| Compound | Symmetry | System | Theory | Remark | Result | lab value |
|---|---|---|---|---|---|---|
| In2PbS2Te2 | R3m | - | HSE06 | - | calculated band gap 0.0 eV | - |
| IrDySi3 | I4mm | - | PBEsol | - | formation energy -0.9 eV per atom | - |
| rhombohedral BiFeO3 | R3c | -3% biaxial strain in the (0001) plane, other dimensions held | r2SCAN | - | magnetic moment 0.0 μB per atom | BiFeO3 (perovskite): saturation moment per atom = 0.01 μB (in a saturating field, 5 K, weak ferromagnetism of canted antiferromagnet, epitaxial film, SQUID magnetometry) |
| Sr2Li2PAs | P-6m2 | - | r2SCAN+D3(BJ) | doubtful: it includes the strain energy of another functional's geometry | formation energy -1.2 eV per atom | - |
| PdV5 | Cmmm | -2.25% [001] uniaxial strain | HSE06 | without LO-TO splitting | highest zone-center phonon 306 cm⁻¹ | - |
| Zn2AgAu2Sr | P-3m1 | - | r2SCAN | - | phonon-limited resistivity at 300 K 14 μΩ cm | - |
| Zn3MgO4 | Pm | - | PBEsol | - | formation energy -1.8 eV per atom | - |
| In7P4Sb3 | R3m | - | PET-OMAD-S (machine-learned potential) | - | volume 29 Å³ per atom | - |
| Mo3Rh2Pt | P4/mmm | on the lattice of V3Rh2Pt | HSE06 | - | density of states within about 0.2 eV of the Fermi level 0.326 states/eV per atom | - |
| MgSr3O | Pm-3m | - | SevenNet-l3i5 (machine-learned potential) | - | lowest optical phonon at the zone centre (negative if imaginary) 81.92 cm⁻¹ | - |
| GaAl2Zn3Ir6 | Immm | [001], [010] shear strain component = +1.2% | r2SCAN | without LO-TO splitting | highest zone-center phonon 335 cm⁻¹ | - |
| SrMgCu2Cd2 | P-3m1 | - | HSE06 | without LO-TO splitting | highest zone-center phonon 201 cm⁻¹ | - |
| NaHBrI | Pm | - | GW (G0W0@HSE06) | - | calculated smallest direct gap 6.157 eV | - |
| CdMg2SeTe2 | C222 | - | HSE06 | - | lowest optical phonon at the zone centre (negative if imaginary) 29.51 cm⁻¹ | - |
| Au2Sb | Fm-3m | - | HSE06 | - | volume 23 Å³ per atom | - |
| Ru2GaV | P4/mmm | - | SevenNet-l3i5 (machine-learned potential) | - | lowest optical phonon at the zone centre (negative if imaginary) -50.17 cm⁻¹ | - |
| PtMo3 | P2/m | - | r2SCAN | - | lattice constant a 2.680 Å; lattice constant b 4.196 Å; lattice constant c 5.579 Å; density 12.92 g/cm³; mean distance to the nearest neighbour 2.666 Å; mean distance from Mo to its 12 nearest neighbours 2.822 Å | - |
| RuZrHf2N4 | P-6m2 | - | r2SCAN+D3(BJ)-ATM+SOC | - | volume 11 Å³ per atom | - |
| ZnCd3O4 | P-43m | ε_biax = +0.5% in the (110) plane | r2SCAN | - | lowest optical phonon at the zone centre (negative if imaginary) 75.02 cm⁻¹ | - |
| Pt3MoMg2 | P4/mmm | - | MACE-MPA-0 (machine-learned potential) | - | volume 16 Å³ per atom | - |
| Sn2Co3Ge2 | Immm | - | r2SCAN | - | formation energy 0.2 eV per atom | - |
| SnPb3S4 | R-3m | ε_biax = +2.4% in the (0001) plane | BEEF-vdW | - | calculated smallest direct gap 0.503 eV | - |
| Bi2AgBa2Li | P-6m2 | - | PET-OMAD-S+D3(BJ) (machine-learned potential) | without LO-TO splitting | highest zone-center phonon 345 cm⁻¹ | - |
| cubic zinc monosulfide | - | under biaxial strain of +1.6% in the (110) plane, other dimensions fixed | PET-MAD-S 1.6 (machine-learned potential) | - | lowest optical phonon at the zone centre (negative if imaginary) 260.4 cm⁻¹ | - |